Computed values

r²SCAN+rVV10 run on amorphous Si3N4 surface with 4.3 NH2 nm⁻² and 4.3 NH nm⁻², reaction OctPO3H2 → C8H18O3P* + H* (by O-H scission, opening one of the surface's Si-N bonds; OctPO3H2 = octylphosphonic acid), 2.33 nm² cell (remark: its edge-sharing tetrahedra may be unusually reactive; one patch of a glass that a learned potential made; the slab has a lower form) finished: length of the new H-N bond in the product = 1.02 Å, length of the new O-Si bond in the product = 1.67 Å
r2SCAN run on a-In-Ga-Zn-O (In:Ga:Zn = 1:2:1) containing an H_i defect, charge +1, as a hydroxyl whose O is bonded to Ga at 1.85 Å, In at 2.08 Å, with the next O 1.54 Å from H (remark: a learned potential made the glass; this method's wavenumbers just missed their lab check) finished: harmonic O-H stretch wavenumber = 2913 cm-1, O-H bond length = 1.003 Å, Bader charge of H = 0.65 e
rev-vdW-DF2 run on Ta(NH2)Br5* → Ta(NH2)Br4* + Br* on the N-terminated ε-TaN(10-11) surface (remark: this method missed its lab check; no saddle, as the path falls straight to the products; a reactant or product has no intact minimum; further bonds break past the saddle) finished: energy of the proposed path's top above the adsorbed reactant = 0.01 eV
r²SCAN+rVV10 run on freestanding (101)-oriented tetragonal ZrO2 (P42/nmc) thin film with a thickness of 6 cation layers, indexed on a 3.6 × 3.6 × 5.2 Å cell, bare, doped with 1 La for Zr and 1 interstitial H per 45 Å² cell, dopants in the second cation layer (remark: not checked against measurements; the k-mesh can miss a band edge) finished: ionisation energy (face near the dopants) = 7.02 eV, ionisation energy (far face) = 7.01 eV, electron affinity (face near the dopants) = 2.95 eV, electron affinity (far face) = 2.94 eV, theoretical band gap (counting any surface states) = 4.07 eV
HSE06 on r²SCAN geometries run on amorphous In-Ga-Zn oxide (In:Ga:Zn = 3:2:1), In atom (bonded to 5 O; 3.62 Å from the defect) at an O vacancy (charge +2; the missing O was bonded to 2 In and 1 Ga; nearest metals In at 2.2 Å, Ga at 2.3 Å, In at 2.6 Å, In at 3.0 Å and Ga at 3.4 Å) (remark: such values missed their lab check, which had only other elements; a learned potential made the glass) finished: quadrupole coupling C_Q of ¹¹⁵In = -288 MHz
B3LYP-D4/C-PCM with no outer waters run on [CrCl6]³⁻ in aqueous solution, octahedral, quartet finished: bond length from Cr to Cl = 2.422 Å
scalar-relativistic MP2 run on isolated neutral Rb–Pb diatomic system, lowest electronic state found, relative to the separate atoms (remark: not checked against measurements) finished: interaction energy (1 Å apart) = 279.9 eV
ωB97M-V/C-PCM//B3LYP-D4 run on reaction of HF with Si(CH2SiH3)(OH)2–NHSiH3 (model compound for SiCN) that cleaves the Si–N linkage in aqueous solution, 3 further explicit waters, etchant at 1 mol/L, associative path (remark: this method missed its lab check) finished: Gibbs energy of the reactant complex relative to the separated reactants (25 °C) = 35.4 kJ/mol, Gibbs energy of the first transition state relative to the separated reactants (Si-F forms, 25 °C) = 59.3 kJ/mol, Gibbs energy of the intermediate relative to the separated reactants (adduct, 25 °C) = -4.0 kJ/mol, Gibbs energy of the second transition state relative to the separated reactants (Si-N breaks, 25 °C) = -4.7 kJ/mol, Gibbs energy of the product complex relative to the separated reactants (25 °C) = -30.5 kJ/mol
rev-vdW-DF2 run on Mg in place of one Ta atom 4.0 Å below the Al-terminated Al3Ta(110) surface (remark: this method missed its lab check on pure metals) finished: substitution energy (Mg taken from solid Mg, Ta returned to solid Ta) = 1.61 eV
HSE06 (relaxed in HSE06) run on Cl occupying the oxygen site in underdense a-InGaZnO4 (ρ = 5.24 g cm⁻³), at an O site originally bonded to Ga at 1.82 Å, Ga at 1.89 Å, Zn at 2.03 Å (remark: a learned potential made the glass; not checked against measurements; one site in one model) finished: transition level below conduction band (+1/-1) = -0.23 eV
rev-vdW-DF2 run on adsorbed CH3C(CH2)CH3 on Si-terminated Mo5Si3(110) finished: shortest bond from adsorbate C to surface Si = 1.92 Å, longest C-C bond length within the adsorbate = 1.55 Å
r²SCAN+rVV10//rev-vdW-DF2 run on cyclo[CH(CH2CH3)CH2CH2CH2CH2] adsorbed on Ir(111) (remark: the same calculation in rev-vdW-DF2 missed its lab check on binding energies) finished: harmonic free energy of adsorption at 10 Pa (200 °C) = 0.11 eV, harmonic free energy of adsorption at 10 Pa (300 °C) = 0.38 eV, harmonic free energy of adsorption at 10 Pa (400 °C) = 0.64 eV